1. N<sub>3</sub>Sc<sub>2</sub>Y in P-3m1, scandium on the yttrium site, defect formation energy minimized over growth conditions: r2SCAN with HSE06 band edges formation energy at the VBM for charge state 0 -0.08 eV
2. EuInNa<sub>2</sub>Sb<sub>2</sub> in Pmc2<sub>1</sub>: r2SCAN+U paramagnetic Curie temperature θ<sub>p</sub> -11 K